Relaxed structures from a DFT study of these cases:
- C on O's site with added H near the interface of amorphous Al2O3 on amorphous In3GaZn2O8
- C on O's site near the interface of amorphous Al2O3 on amorphous In3GaZn2O8

They can include metastable forms and reference structures, such as a clean host or a free molecule. Learned potentials proposed many of the starting structures, and made any amorphous part.

A periodic cell (Al52CGa10HIn30O157Zn20, charge +7), relaxed in r2SCAN:
271
Lattice="11 0 0 0 11 0 0 0 26.1985" pbc="T T T"
O 0.376 10.107 0.151
In 8.355 3.449 0.33
O 7.55 9.341 0.262
Zn 6.854 0.097 0.625
Zn 3.601 0.282 0.626
In 2.606 3.606 0.555
O 5.618 7.034 0.68
Ga 5.751 5.128 1.048
In 9.461 9.184 0.982
O 6.061 3.075 1.127
In 3.537 7.42 1.078
In 10.992 6.205 1.16
O 1.38 7.8 1.157
O 9.272 5.068 1.254
Zn 0.084 2.318 1.521
O 3.856 5.114 1.486
O 3.371 9.653 1.656
O 3.477 1.891 1.81
O 9.218 2.211 1.782
Zn 1.451 9.805 1.852
O 9.498 7.534 2.435
O 5.951 10.891 2.417
O 1.45 3.411 2.492
O 0.942 0.734 2.56
O 9.002 10.444 2.593
In 5.474 1.926 2.688
O 6.528 5.404 2.776
Zn 8.455 5.77 2.857
O 4.116 7.402 3.16
Zn 3.834 4.601 3.334
Ga 2.389 1.741 3.359
O 0.801 6.341 3.46
Ga 10.49 10.999 3.474
Zn 8.829 2.61 3.563
In 4.227 9.617 3.554
O 0.504 9.402 3.675
Ga 10.629 7.73 3.836
In 7.356 10.51 3.971
O 7.183 1.731 4.146
O 4.652 3.117 4.155
O 9.515 4.321 4.241
In 0.665 4.355 4.236
In 5.954 6.877 4.173
O 3.497 0.445 4.33
Zn 2.618 6.934 4.344
O 10.102 1.308 4.715
O 5.951 9.039 4.681
O 2.706 5.091 4.847
O 7.989 6.654 4.853
O 1.709 2.557 5.005
O 3.085 8.549 5.35
Zn 1.275 9.123 5.521
O 8.773 9.965 5.487
In 5.829 2.42 5.729
O 10.734 7.831 5.709
Zn 0.694 1.307 5.939
In 8.495 4.835 5.981
O 5.258 6.609 6.154
Zn 3.472 0.438 6.289
In 8.425 8.117 6.338
In 8.891 0.914 6.4
O 6.867 0.752 6.55
In 2.621 3.881 6.561
O 1.601 10.672 6.577
O 6.69 4.042 6.677
O 0.555 4.519 6.703
In 4.722 8.488 6.777
O 4.023 2.285 6.853
Zn 0.087 6.345 6.889
O 9.041 2.984 7.171
O 9.111 6.358 7.385
O 10.602 0.945 7.621
Zn 5.538 5.352 7.561
O 4.41 10.389 7.648
O 6.84 8.665 7.739
Ga 0.64 10.526 8.148
O 3.72 4.841 8.161
In 6.518 10.782 8.315
In 10.828 3.154 8.387
O 1.222 7.222 8.412
O 10.644 8.858 8.53
O 1.839 2.655 8.611
In 7.634 3.193 8.74
O 6.057 1.863 8.938
In 4.015 2.755 8.939
O 4.217 7.968 8.977
C 0.351 7.832 9.118
O 6.723 5.034 9.242
Zn 8.54 6.006 9.205
Zn 3.114 6.327 9.27
O 8.541 10.59 9.484
O 9.472 4.372 9.555
In 6.211 8.039 9.723
O 1.585 10.493 9.654
In 3.639 10.066 9.778
Ga 9.377 9.036 10.13
Zn 1.48 1.399 10.23
O 5.796 10.134 10.228
O 3.769 1.152 10.3
O 10.6 2.083 10.343
O 8.218 7.604 10.277
O 10.98 7.564 10.272
Zn 5.951 1.222 10.794
O 4.407 3.576 10.879
O 7.747 2.38 10.961
O 2.86 6.494 11.143
In 9.198 0.754 11.167
O 5.909 6.542 11.269
In 6.168 4.449 11.353
In 9.577 3.664 11.543
O 9.836 9.802 11.756
O 3.599 9.54 11.944
Ga 3.578 2.273 11.96
O 1.931 1.47 12.128
Zn 7.663 6.972 12.182
In 4.389 7.521 12.259
O 7.956 4.877 12.407
In 1.754 5.698 12.594
O 5.125 1.344 12.664
O 0.067 4.474 12.659
O 6.112 8.632 12.81
Zn 5.252 10.357 12.871
O 9.905 1.46 13.097
O 2.935 3.773 13.157
Ga 9.928 8.979 13.406
Ga 0.72 1.332 13.475
In 2.274 9.316 13.52
O 8.62 7.701 13.61
H 2.226 3.354 13.727
O 5.775 3.94 13.669
O 0.537 8.099 13.703
O 3.179 7.31 13.877
Ga 5.984 2.04 14.19
Al 7.622 4.347 14.155
O 7.726 2.546 14.419
O 1.193 10.842 14.416
Al 0.011 4.255 14.514
Zn 4.12 4.486 14.521
O 0.954 2.754 14.615
O 1.221 5.55 14.631
O 6.291 10.761 14.583
In 7.077 8.742 14.66
O 9.346 4.687 14.809
O 9.39 9.992 14.879
In 9.065 1.111 15.198
Al 0.694 7.155 15.219
O 7.16 5.714 15.281
O 3.074 9.392 15.492
O 5.205 1.748 15.865
O 4.019 5.831 15.869
Al 8.841 6.035 15.919
Al 3.629 7.688 15.875
O 5.57 7.762 15.888
O 10.107 7.305 15.955
O 2.964 3.578 16.195
Al 1.83 10.495 16.167
Al 6.041 0.202 16.306
Al 5.738 5.948 16.416
O 1.933 7.09 16.414
Al 9.695 9.031 16.427
Al 1.193 2.604 16.487
Al 2.207 5.239 16.52
O 10.321 2.075 16.587
O 0.447 4.305 16.64
O 7.986 8.576 16.617
O 2.067 1.117 16.739
O 7.743 0.455 16.752
O 0.311 9.704 16.852
Al 4.455 2.958 16.978
O 5.691 4.241 17.169
O 5.42 9.918 17.327
Al 9.723 3.571 17.41
O 8.821 5.134 17.422
Al 6.455 8.343 17.495
O 8.002 2.88 17.836
O 3.916 7.778 17.838
O 6.617 6.474 17.923
Al 7.234 4.457 18.09
O 2.581 10.235 18.083
Al 7.872 1.227 18.349
O 2.399 5.282 18.296
O 4.152 2.035 18.404
Al 4.076 9.431 18.367
Al 2.496 1.106 18.632
O 1.362 2.61 18.579
Al 0.841 9.613 18.602
Al 2.674 6.945 18.824
O 6.421 0.608 19.148
O 1.318 8.009 19.138
O 10.125 9.101 19.149
O 10.191 3.509 19.173
Al 1.124 4.368 19.191
O 6.786 8.601 19.226
O 9.318 0.866 19.308
O 0.823 0.233 19.449
Al 10.862 1.843 19.479
O 0.025 5.736 19.482
Al 7.21 6.865 19.661
O 7.499 4.778 19.833
Al 5.024 1.567 19.92
Al 10.667 7.452 19.892
Al 9.405 5.066 20.019
O 8.918 6.847 20.015
O 4.504 9.394 20.126
Al 9.447 10.327 20.206
O 3.319 0.88 20.332
Al 6.355 10.024 20.31
O 3.433 6.75 20.417
O 1.907 4.249 20.843
O 5.935 6.428 20.835
O 5.889 2.878 20.874
O 7.965 10.208 21.064
O 0.474 1.912 21.181
Al 4.794 7.774 21.216
Al 6.114 4.681 21.272
Al 0.965 0.188 21.393
O 5.539 0.41 21.385
Al 3.771 10.504 21.449
O 2.081 9.814 21.506
Al 2.975 5.497 21.563
O 0.139 7.438 21.613
O 10.432 10.374 21.647
O 9.776 4.669 21.719
O 6.127 8.803 21.928
Al 1.424 3.053 22.063
Al 6.439 1.759 22.195
O 4.386 4.598 22.168
Al 1.714 8.133 22.341
Al 0.161 5.749 22.537
O 3.625 8.185 22.546
Al 7.573 9.455 22.613
O 8.142 2.124 22.67
O 1.922 6.283 22.722
O 7.172 4.763 22.784
O 2.836 2.382 22.934
Al 8.729 3.855 22.901
O 0.722 4.02 23.294
Al 10.466 9.927 23.337
O 3.956 10.838 23.274
O 1.009 0.446 23.359
O 9.014 8.796 23.415
Al 4.166 3.417 23.478
O 5.612 2.382 23.644
O 7.055 10.895 23.628
Al 2.656 0.852 23.82
O 0.781 8.804 23.837
O 10.212 5.934 24.01
Al 8.346 1.127 24.172
Al 6.586 5.645 24.226
O 5.034 6.33 24.163
Al 4.134 7.78 24.168
Al 5.387 10.644 24.29
Al 9.313 7.331 24.418
O 9.809 0.203 24.493
O 9.287 3.536 24.573
O 7.619 6.987 24.832
O 5.37 8.963 24.819
Al 0.004 4.009 24.878
Al 0.482 0.656 25.233
O 4.052 3.362 25.268
O 2.828 7.963 25.33
O 2.306 0.717 25.502
Al 5.736 2.544 25.534
O 7.5 1.685 25.63
O 6.612 4.487 25.576
Al 1.079 8.453 25.583
O 5.21 0.676 25.749
O 0.329 2.364 25.779
Al 6.548 8.056 25.799
O 10.287 7.77 25.853
O 1.011 4.862 26.109

A periodic cell (Al52CGa10HIn30O157Zn20, charge +5), relaxed in r2SCAN:
271
Lattice="11 0 0 0 11 0 0 0 26.1985" pbc="T T T"
O 0.377 10.157 0.19
In 8.359 3.477 0.327
O 7.554 9.388 0.276
Zn 3.569 0.295 0.637
In 2.589 3.658 0.551
Zn 6.826 0.117 0.719
O 5.65 7.069 0.682
Ga 5.763 5.176 1.045
O 6.01 3.14 1.133
In 3.561 7.474 1.096
In 9.438 9.238 1.076
O 9.244 5.126 1.227
In 10.972 6.268 1.173
O 1.389 7.842 1.173
Zn 0.038 2.251 1.522
O 3.863 5.178 1.46
O 3.331 9.687 1.695
O 3.446 1.912 1.798
O 9.181 2.27 1.808
Zn 1.398 9.824 1.942
O 1.398 3.41 2.393
O 9.432 7.551 2.474
O 5.926 10.926 2.509
O 0.868 0.727 2.669
In 5.418 1.985 2.694
O 8.925 10.498 2.681
O 6.497 5.462 2.843
Zn 8.444 5.763 2.861
O 4.191 7.428 3.172
Ga 2.36 1.784 3.34
Zn 4.02 4.785 3.336
O 0.739 6.418 3.42
Zn 8.822 2.674 3.609
In 4.262 9.672 3.563
Ga 10.4 10.989 3.636
O 0.386 9.366 3.728
O 7.101 1.923 4.036
Ga 10.479 7.697 3.958
In 0.67 4.418 4.079
O 4.496 3.159 4.176
O 9.537 4.42 4.237
In 7.316 10.686 4.183
O 3.458 0.493 4.313
In 6.088 6.983 4.286
Zn 2.587 7.061 4.255
O 2.677 5.218 4.718
O 10.006 1.389 4.79
O 5.931 9.112 4.765
O 1.676 2.688 4.922
O 8.129 6.834 4.996
O 3.103 8.608 5.336
Zn 1.271 9.103 5.524
O 8.884 10.071 5.561
In 5.754 2.478 5.706
O 10.839 7.743 5.821
Zn 0.673 1.46 5.886
In 8.528 4.907 6.03
O 6.767 0.722 6.242
O 5.243 6.616 6.194
Zn 3.333 0.431 6.254
In 2.747 4.035 6.378
O 6.639 4.159 6.414
O 1.457 10.706 6.49
In 8.924 0.968 6.641
In 8.71 8.284 6.647
In 4.777 8.509 6.776
O 3.802 2.282 6.893
O 0.742 4.483 6.986
Zn 0.18 6.314 7.131
O 9.023 3.107 7.194
O 9.207 6.319 7.522
Zn 5.637 5.313 7.575
O 4.293 10.394 7.603
O 10.886 1.278 7.654
O 6.877 8.78 7.747
O 3.782 4.826 8.098
Ga 0.496 10.548 8.088
In 6.325 10.94 8.114
O 10.063 9.379 8.313
In 10.883 3.222 8.564
O 8.271 0.662 8.67
O 5.853 1.967 8.829
O 1.296 6.973 8.781
In 7.702 2.928 8.868
In 3.884 2.803 8.987
O 4.345 8.034 9.037
O 6.733 4.835 9.225
Zn 3.3 6.373 9.209
Zn 8.522 5.774 9.267
O 1.552 10.445 9.55
O 1.781 3.204 9.688
O 9.39 4.128 9.761
C 0.498 7.068 9.81
In 6.434 8.211 9.764
In 3.618 10.018 9.753
Ga 10.078 8.475 9.942
O 5.922 10.248 10.136
O 8.454 7.521 10.172
O 3.722 1.073 10.309
Zn 1.375 1.21 10.418
O 10.515 1.787 10.367
In 9.035 0.398 10.626
Zn 5.863 1.211 10.743
O 0.478 6.243 10.735
O 4.404 3.441 10.944
O 7.683 2.021 11.029
O 3.277 6.064 11.112
O 6.104 6.63 11.181
In 6.04 4.557 11.327
In 1.834 4.608 11.359
O 9.86 9.648 11.433
In 9.433 3.18 11.733
O 3.566 9.476 11.884
Ga 3.568 2.109 12.017
Zn 7.935 6.812 12.022
In 4.435 7.505 12.149
O 1.929 1.325 12.257
O 7.954 4.763 12.31
O 0.128 4.12 12.435
O 5.11 1.336 12.746
O 6.102 8.694 12.7
Zn 5.287 10.385 12.949
O 2.955 3.686 13.125
O 9.876 1.445 13.159
Ga 9.966 9.019 13.264
O 8.662 7.736 13.454
In 2.343 9.283 13.548
Ga 0.679 1.301 13.593
O 5.685 4.179 13.61
O 0.577 8.149 13.623
H 2.297 3.345 13.794
O 3.455 7.271 13.931
Al 7.628 4.423 14.082
Zn 3.855 5.178 14.096
Ga 5.832 2.334 14.176
Al 0.086 4.255 14.19
O 7.628 2.647 14.382
O 1.216 10.797 14.457
O 9.44 4.71 14.647
In 7.082 8.643 14.572
O 6.314 10.619 14.613
O 0.933 2.774 14.668
O 1.263 5.426 14.679
O 9.43 10.002 14.754
Al 0.754 7.065 15.049
In 8.996 1.162 15.16
O 7.242 5.758 15.24
O 3.118 9.399 15.505
O 5.17 1.76 15.808
O 10.159 7.282 15.815
O 4.036 5.8 15.914
Al 8.949 5.978 15.856
Al 3.669 7.679 15.893
O 5.614 7.739 15.896
Al 6.031 0.202 16.243
Al 1.83 10.475 16.189
O 2.87 3.553 16.295
O 1.943 7.116 16.315
Al 9.746 9.008 16.265
Al 5.771 5.917 16.384
Al 1.194 2.635 16.524
Al 2.195 5.239 16.511
O 10.291 2.092 16.575
O 8.043 8.59 16.553
O 7.72 0.499 16.721
O 2.017 1.103 16.768
Al 4.419 2.99 16.933
O 0.291 9.699 16.867
O 0.486 4.291 17.031
O 5.731 4.219 17.128
O 5.448 9.931 17.323
O 8.832 5.095 17.355
Al 9.746 3.548 17.468
Al 6.521 8.356 17.455
O 3.92 7.795 17.837
O 8.007 2.873 17.884
O 6.65 6.461 17.906
Al 7.25 4.454 18.073
O 2.585 10.227 18.094
Al 7.884 1.212 18.341
O 2.451 5.334 18.302
O 4.182 2.024 18.369
Al 4.103 9.444 18.357
Al 2.506 1.103 18.629
Al 0.821 9.599 18.612
O 1.368 2.554 18.679
Al 2.699 6.969 18.84
Al 1.08 4.387 19.025
O 1.326 8.004 19.149
O 6.448 0.593 19.169
O 10.153 3.483 19.249
O 6.814 8.603 19.204
O 10.139 9.082 19.217
O 9.326 0.847 19.313
O 0.815 0.197 19.499
Al 10.871 1.836 19.525
O 10.995 5.74 19.476
Al 7.215 6.861 19.646
O 7.5 4.78 19.827
Al 5.041 1.564 19.893
Al 10.666 7.445 19.91
Al 9.409 5.058 20.056
O 8.91 6.841 20.06
O 4.526 9.395 20.13
Al 9.459 10.323 20.229
O 3.349 0.873 20.319
Al 6.374 10.02 20.302
O 3.438 6.782 20.442
O 1.861 4.284 20.808
O 5.933 6.431 20.822
O 5.887 2.878 20.875
O 7.971 10.211 21.082
O 0.458 1.893 21.237
Al 4.801 7.78 21.229
Al 6.109 4.686 21.256
Al 0.959 0.173 21.402
O 5.547 0.405 21.398
Al 2.954 5.494 21.534
O 2.098 9.828 21.544
Al 3.791 10.514 21.456
O 0.155 7.434 21.632
O 10.426 10.375 21.685
O 9.766 4.693 21.766
O 6.146 8.789 21.938
Al 1.412 3.089 22.032
Al 6.424 1.764 22.199
O 4.372 4.601 22.154
Al 1.727 8.139 22.363
Al 0.181 5.763 22.554
O 3.64 8.215 22.564
Al 7.58 9.461 22.627
O 8.124 2.128 22.7
O 1.949 6.293 22.736
O 7.155 4.769 22.783
O 2.815 2.386 22.918
Al 8.707 3.855 22.91
O 0.735 4.04 23.3
O 3.958 10.863 23.297
O 0.991 0.422 23.403
O 9.023 8.821 23.444
Al 10.48 9.958 23.376
Al 4.146 3.422 23.466
O 5.593 2.385 23.652
O 7.048 10.895 23.652
Al 2.639 0.865 23.821
O 0.777 8.802 23.869
O 10.272 5.978 24.058
Al 8.318 1.124 24.201
Al 6.591 5.67 24.222
O 5.04 6.353 24.167
Al 4.142 7.804 24.182
Al 5.383 10.67 24.321
Al 9.34 7.365 24.449
O 9.793 0.23 24.527
O 9.279 3.597 24.578
O 7.634 7.01 24.829
O 5.38 8.985 24.836
Al 10.996 4.083 24.878
Al 0.472 0.695 25.251
O 4.035 3.389 25.259
O 2.843 8.013 25.353
O 2.301 0.77 25.51
Al 5.717 2.574 25.546
O 6.617 4.518 25.575
Al 1.083 8.503 25.622
O 7.478 1.716 25.651
O 5.204 0.693 25.79
O 0.307 2.405 25.785
Al 6.576 8.09 25.802
O 10.267 7.836 25.907
O 1.002 4.926 26.113

A periodic cell (Al52CGa10HIn30O157Zn20, charge +7), relaxed in HSE06:
271
Lattice="11 0 0 0 11 0 0 0 26.1985" pbc="T T T"
In 8.382 3.46 0.294
O 7.568 9.304 0.286
O 0.401 10.063 0.254
In 2.668 3.689 0.402
Zn 6.843 0.039 0.683
Zn 3.527 0.285 0.652
O 5.63 7.06 0.677
O 6.01 3.134 1.096
Ga 5.801 5.172 1.07
O 9.294 5.152 1.066
In 0.136 6.019 1.108
In 9.45 9.088 1.058
In 3.583 7.422 1.152
O 1.42 7.645 1.255
O 3.872 5.15 1.449
Zn 0.125 2.676 1.58
O 3.298 9.671 1.736
O 3.278 2.04 1.753
O 9.258 2.356 1.843
Zn 1.382 9.587 1.973
O 1.019 4.335 2.372
O 5.898 10.937 2.46
O 0.883 1.121 2.626
In 5.378 1.972 2.588
O 9.589 7.533 2.59
O 8.914 10.499 2.562
O 6.668 5.502 2.756
Zn 8.588 5.775 2.751
O 4.256 7.39 3.233
Ga 10.396 0.281 3.301
Zn 3.545 4.633 3.266
Ga 2.515 1.705 3.464
Zn 8.702 2.734 3.598
O 0.323 9.625 3.634
In 4.311 9.606 3.562
O 7.008 1.911 3.987
O 4.317 3.042 4.016
In 7.339 10.68 4.11
O 9.428 4.475 4.222
In 6.189 6.987 4.176
Ga 9.91 8.35 4.189
O 3.487 0.387 4.329
In 0.513 4.405 4.385
O 6.016 9.111 4.7
O 9.832 1.318 4.751
O 2.498 5.202 4.839
O 1.607 2.613 4.885
Zn 3.348 6.867 4.954
O 8.09 6.892 5.087
O 8.926 9.6 5.245
Zn 1.375 9.065 5.282
O 3.246 8.71 5.418
O 0.071 7.606 5.456
In 5.71 2.469 5.595
Zn 0.588 1.28 5.767
In 8.476 4.956 6.026
O 5.112 6.669 6.06
O 6.873 0.636 6.196
O 6.571 4.204 6.212
Zn 3.318 0.39 6.297
O 1.453 10.619 6.414
In 2.491 3.848 6.578
O 0.441 4.525 6.612
In 8.849 1.077 6.665
O 3.941 2.271 6.719
In 8.545 8.248 6.784
In 4.873 8.575 6.85
Zn 0.135 6.429 6.967
O 8.935 3.15 7.205
Zn 5.556 5.267 7.441
O 10.727 1.113 7.515
O 9.189 6.355 7.503
O 4.346 10.445 7.647
O 6.836 8.815 7.832
Ga 0.466 10.445 7.987
O 3.754 4.826 8.053
O 10.09 9.18 8.246
In 6.356 10.985 8.163
O 1.825 2.732 8.443
In 10.799 3.202 8.442
O 1.238 6.887 8.567
O 8.292 0.637 8.743
O 5.884 1.969 8.742
In 3.925 2.749 8.855
In 7.668 2.983 8.91
O 4.384 8.053 9.006
O 6.691 4.889 9.142
Zn 8.444 5.832 9.233
Zn 3.375 6.348 9.213
O 1.5 10.382 9.465
O 9.348 4.192 9.703
C 0.772 6.416 9.676
In 3.581 10.051 9.754
In 6.353 8.297 9.914
O 1.046 5.243 10.043
Ga 9.936 8.543 9.962
Zn 1.46 1.255 10.136
O 3.58 1.14 10.231
O 10.587 1.936 10.233
O 8.347 7.568 10.173
O 5.845 10.334 10.173
O 0.071 7.159 10.464
In 9.124 0.572 10.733
Zn 5.767 1.359 10.734
O 4.618 3.335 10.784
O 7.668 2.144 11.007
O 3.134 6.507 11.099
In 6.082 4.553 11.344
O 6.066 6.601 11.265
O 9.805 9.723 11.398
In 9.407 3.306 11.652
O 3.595 9.576 11.886
O 1.765 1.698 12.036
Ga 3.492 2.369 12
Zn 7.909 6.833 12.067
H 0.784 3.159 12.225
In 1.8 5.427 12.161
O 7.965 4.784 12.34
In 4.47 7.564 12.257
O 0.197 3.916 12.463
O 6.159 8.759 12.624
O 4.991 1.376 12.705
Zn 5.252 10.432 12.809
O 9.867 1.331 12.943
O 3.051 3.945 12.893
Ga 9.936 9.119 13.217
O 8.649 7.832 13.441
Ga 0.678 1.29 13.451
In 2.375 9.349 13.549
O 0.545 8.336 13.617
O 5.793 3.977 13.668
O 3.358 7.479 13.919
O 0.943 5.709 13.991
Ga 5.949 2.099 14.148
Al 7.634 4.331 14.11
O 7.725 2.534 14.363
Zn 3.986 4.451 14.429
O 1.321 10.898 14.399
Al 0.136 4.243 14.53
In 7.068 8.714 14.539
O 6.306 10.707 14.542
O 0.825 2.638 14.648
O 9.413 4.646 14.653
O 9.458 10.064 14.754
Al 0.693 7.138 14.94
In 9.072 1.137 15.138
O 7.248 5.72 15.222
O 3.09 9.425 15.562
O 5.248 1.722 15.839
O 4.07 5.818 15.812
Al 8.951 5.931 15.837
O 10.128 7.276 15.792
Al 3.637 7.684 15.789
O 5.629 7.753 15.845
O 1.931 6.974 16.142
Al 6.075 0.166 16.237
O 3.043 3.554 16.161
Al 9.745 9.013 16.235
Al 1.832 10.52 16.166
O 0.68 4.443 16.336
Al 5.788 5.946 16.327
Al 1.183 2.647 16.443
Al 2.349 5.239 16.537
O 8.034 8.638 16.509
O 10.265 2.149 16.619
O 7.757 0.483 16.713
O 2.002 1.138 16.79
O 0.299 9.706 16.829
Al 4.511 2.93 16.946
O 5.704 4.254 17.112
O 8.818 5.025 17.338
O 5.464 9.898 17.294
Al 6.54 8.352 17.429
Al 9.483 3.405 17.534
O 3.876 7.769 17.78
O 7.831 2.838 17.936
O 6.667 6.457 17.872
Al 7.179 4.502 18.082
O 2.593 10.245 18.099
O 2.452 5.312 18.301
Al 4.097 9.42 18.307
Al 7.83 1.153 18.351
O 4.161 2.043 18.395
Al 2.489 1.116 18.62
O 1.328 2.677 18.571
Al 0.838 9.604 18.579
Al 2.721 6.963 18.855
O 1.325 7.978 19.081
O 6.398 0.546 19.156
O 10.081 3.463 19.204
Al 1.225 4.389 19.221
O 6.815 8.581 19.185
O 10.179 9.093 19.218
O 9.31 0.839 19.287
O 0.827 0.248 19.429
Al 10.852 1.843 19.472
O 0.06 5.679 19.504
Al 7.226 6.855 19.636
O 7.486 4.8 19.82
Al 5.027 1.548 19.911
O 8.95 6.816 19.944
Al 10.697 7.431 19.876
Al 9.416 5.044 20.016
O 4.515 9.371 20.103
Al 9.46 10.319 20.218
O 3.321 0.884 20.327
Al 6.359 9.986 20.299
O 3.45 6.755 20.448
O 1.996 4.238 20.847
O 5.95 6.43 20.827
O 5.9 2.856 20.883
O 7.968 10.199 21.059
O 0.499 1.91 21.16
Al 4.814 7.777 21.236
Al 6.133 4.676 21.266
Al 0.97 0.18 21.363
O 5.535 0.386 21.383
Al 3.784 10.5 21.433
O 2.088 9.813 21.511
Al 3.007 5.507 21.606
O 0.162 7.423 21.6
O 9.753 4.684 21.717
O 10.43 10.402 21.665
O 6.153 8.8 21.922
Al 1.46 3.038 22.034
Al 6.471 1.712 22.179
O 4.418 4.594 22.188
Al 1.717 8.128 22.359
Al 0.157 5.749 22.525
O 3.629 8.183 22.568
Al 7.597 9.466 22.622
O 8.159 2.11 22.664
O 1.923 6.278 22.736
O 7.17 4.752 22.789
O 2.835 2.352 22.939
Al 8.726 3.845 22.886
O 0.704 4.005 23.218
O 3.955 10.836 23.278
O 0.977 0.423 23.367
Al 4.211 3.347 23.424
O 9.05 8.833 23.439
Al 10.515 9.983 23.367
O 5.638 2.306 23.636
O 7.071 10.909 23.634
Al 2.621 0.809 23.807
O 0.791 8.795 23.868
O 10.209 5.928 23.997
Al 8.365 1.15 24.194
Al 6.608 5.667 24.222
O 5.08 6.404 24.182
Al 4.137 7.826 24.205
Al 5.393 10.697 24.299
Al 9.356 7.351 24.432
O 9.308 3.48 24.539
O 9.826 0.227 24.565
Al 0.019 3.978 24.805
O 7.647 7.014 24.807
O 5.379 9.014 24.832
O 4.118 3.373 25.2
Al 0.472 0.666 25.338
O 2.847 7.995 25.405
O 2.286 0.7 25.492
Al 5.761 2.54 25.525
O 6.663 4.523 25.58
Al 1.086 8.434 25.621
O 7.5 1.694 25.654
O 5.196 0.684 25.802
O 0.346 2.404 25.83
Al 6.554 8.057 25.765
O 1.137 4.879 25.874
O 10.332 7.742 25.895
